DFT results

Formula & Space group & experiment & Functional & Remark & Result \\
\hline
Pt$_2$InSbS$_2$ & P2$_1$ & - & DFT-HSE06 & - & calculated bandgap 0.11 eV \\
cubic perovskite AgCoF$_3$ & - & - & r2SCAN+U fit to orders, Monte Carlo & - & T_N (fit to magnetic configurations) 154 K \\
barium diuranate & I4$_1$/amd & - & DFT-r2SCAN & - & D$_{calc}$ 7.84 g/cm³; E$_{hull}$ (compound itself excluded from the hull) -15 meV per atom; cohesive energy E$_c$ 6.66 eV/atom \\
YNbCo$_4$Sn$_2$ & I4$_1$/amd & - & DFT-r2SCAN & - & formation energy per atom -0.24 eV/atom \\
antimony telluride iodide & C2/m & SbTeI (phase not stated): optical gap = 1.28 eV (in the basal plane, light polarised E perpendicular to c) & DFT-HSE06 & - & calculated bandgap 1.19 eV \\
La$_2$BiAs & R$\bar{3}$m & - & the RPA on formation and cohesion (on PBEsol's orbitals) & from grey As & random-phase-approximation (RPA) formation energy -1.39 eV/atom \\
MnInBi & P4/nmm & - & the learned potential PET-OMATPES, at its own relaxed structure and not DFT's & - & V$_0$ (MLIP-relaxed structure) 25.96 Å^3/atom; formation energy from a machine learning potential at its own optimized geometries -0.010 eV/atom; formation energy with respect to competing phases, with relaxations and energies from the same ML interatomic potential 103 meV per atom \\
LuCu$_2$ & P6/mmm & - & DFT-PBE & - & G-modulus 27.3 GPa; Young's modulus 74 GPa \\
Na$_4$Cu$_3$Cr$_6$S$_{12}$ & P1 & - & r2SCAN+rVV10 & - & largest atomic magnetic moment 3.44 μ_B; μ_0M_s 0.53 T; min(E$_{non}$-FM) − E$_{FM}$ 7 meV per magnetic atom \\
Ce$_2$Re$_2$Mn$_6$Al$_9$ & R$\bar{3}$m & - & the learned potential PET-OMATPES, at its own relaxed structure and not DFT's & - & V$_0$ (MLIP-relaxed structure) 16.52 Å^3/atom; formation energy from a machine learning potential at its own optimized geometries -0.362 eV/atom; formation energy with respect to competing phases, with relaxations and energies from the same ML interatomic potential 50 meV per atom \\
HfOsSi & P$\bar{6}$2m & - & DFT-r2SCAN & - & D$_{calc}$ 14.08 g/cm³; cohesive energy E$_c$ 7.27 eV/atom; total DOS at the Fermi energy 0.40 per eV per atom \\
nordenskiöldine (CaSn(BO$_3$)$_2$) & - & - & r2SCANh & - & magnetic moment 0.00 μB per atom \\